crystal & space group & functional & remark & ω$_{max}$(Γ) [1/cm] \\
\hline
ZrSnS4 & P2/m & PBE+D3(BJ) & without LO-TO splitting & 329 \\
NaCl-type VH & - & DFT-PBEsol & without LO-TO splitting & 1046 \\